Simulation summary

| Formula | Space group | System | Functional | Remark | As 3d core-level shift relative to the perfect crystal [eV] | Initial-state term of ΔE_B(As 3d) (defective minus perfect crystal) [eV] | Screening contribution to the As 3d binding-energy shift with respect to the pristine crystal [eV] |
|---|---|---|---|---|---|---|---|
| zinc-blende GaAs | F-43m | vacancy of As, charge -1, atom: As with 4 Ga at 2.44 to 2.49 Å, 4.0 Å from the defect | r2SCAN ΔSCF | such values missed their lab check; one k-point can split like atoms by about 0.3 eV | -0.39 | -0.33 | -0.06 |